Computed values

With DD-PBE0 on HSE06 geometries, we obtain for cobalt at an interstitial site in 4H-SiC in #186 (4H polytype, charge 0, spin 1/2, about Cs symmetry, nucleus: Co with 4 C at 1.94 to 2.03 Å and 6 Si at 2.20 to 2.32 Å, part of the defect and with the most spin) (remark: not checked against measurements; this charge is never the stable one) a quadrupole coupling eQVzz/h of ⁵⁹Co of 109 MHz.